Computed values

Task: estimate the r2SCAN result for the (10-11) surface of K3Mn2O8 in R-3m (ending in K over K and O and, on the other side, ending in K over O).
Answer: mean E_surf 0.29 J m⁻² and isotropic part of the mean tensile surface stress 0.1 N/m